Computed values

Q: What does HSEsol give for monoclinic In₂Ag₅Cl₁₂ (C2/m, monoclinic)?
A: The maximum magnetic moment on an individual atom is 0.16 μB and the magnetisation μ0M is 0.01 T.

Task: estimate the r²SCAN result for tetragonal Ir₃Ti₅ (P4/mmm, tetragonal).
Answer: rms electron velocity at the Fermi level 3.09 10⁵ m/s, plasma frequency along the a axis 3.43 eV, ωp (E ∥ b) 3.43 eV and c-axis plasma energy ħω_p 1.90 eV

Task: estimate the r²SCAN result for the (3 0 1) surface of tetragonal Pd₅Rh₄ (I4/mmm, tetragonal).
Answer: WF 5.16 eV

Q: What does r2SCAN+rVV10 give for C15 Pt₂Sr?
A: The density is 13.46 g/cm3, the decomposition energy (negative if stable) is -89 meV atom⁻¹, the cohesive energy (E_coh) is 5.66 eV/atom and the N(EF) is 0.68 per eV per atom.
As measured, it has a density of 13.65 g/cm³ (Cu2Mg type (C15)).

Q: What does r²SCAN give for MAX-phase GaSc₂C?
A: The incompressibility is 93 GPa.

Task: estimate the r2SCAN, Reuss's bound at 300 K result for tetragonal TaMgN₂ (I4₁/amd, tetragonal).
Answer: bulk modulus in the Reuss approximation at T = 300 K from the r2SCAN meta-GGA 247.3 GPa

Q: What does r2SCAN+rVV10 give for the (1 0 1̄) surface of alpha-PrB₃O₆?
A: The γ_surf is 0.70 J m⁻².

Task: estimate the r²SCAN result for the (110) surface of Cu(NH3)Cl (I213).
Answer: γ_surf 0.12 J m⁻²

Q: What does r2SCAN+U give for orthorhombic NiLi₂F₄ (Imma, orthorhombic)?
A: The mean atomic volume is 10.1 A^3/atom.

Task: estimate the r2SCAN+rVV10 result for Sr2PtN2 (I4/mmm).
Answer: density 7.04 g/cm3, decomposition energy (negative if stable) 3 meV atom⁻¹ and cohesive energy (E_coh) 4.71 eV/atom

Q: What does Meep, on r2SCAN give for tetragonal Ag₂Mg₄Ca (P4₂/mnm, tetragonal)?
A: The contrast for dense lines and spaces on the mask is 95.8 % and the mask-induced best-focus difference between two pitches is 20.8 nm.

Task: estimate the HSE result for Hg3ZnS4 (P-43m).
Answer: computed min. direct gap 1.04 eV

Q: What does r²SCAN give for tetragonal Ga₃Mg₅Rb₂ (I4/mmm, tetragonal)?
A: The ratio of the second-largest to the largest principal plasma energy is 1, the integrated solar absorptance A_sol of an optically flat surface is 41 %, the luminous transmittance in daylight (10 nm film) is 22 %, the LSPR quality factor −ε′/ε″ (λ = 633 nm) is 0.00, the R(633 nm) is 53 % and the difference in reflectivity between polarization directions at a wavelength of 633 nm is 3 points.

Q: What does r2SCAN with independent particles and HSE06's gap give for rhombohedral MgGeB₂O₆ (R3̄, rhombohedral)?
A: The reciprocal dispersive power is 74.5, the spread of the absorption onset energy E_onset between polarisations is 0.78 eV, the high-frequency dielectric constant ε∞ in the independent-particle approximation is 3.01, the photovoltaic efficiency limit for an absorber thickness of 500 nm is 0.0 % and the abs. coeff. (589 nm) is 0.00 per μm.

Q: What does r²SCAN give for orthorhombic BeZn₂MgO₄ (Pmn2₁, orthorhombic)?
A: The density is 4.58 g/cm3, the decomposition energy (negative if stable) is 54 meV atom⁻¹ and the cohesive energy (E_coh) is 4.73 eV/atom.

Task: estimate the r2SCAN+rVV10 result for MoSn2 (P6222).
Answer: density 8.96 g/cm3, decomposition energy (negative if stable) 13 meV atom⁻¹, cohesive energy (E_coh) 4.30 eV/atom and N(EF) 0.39 per eV per atom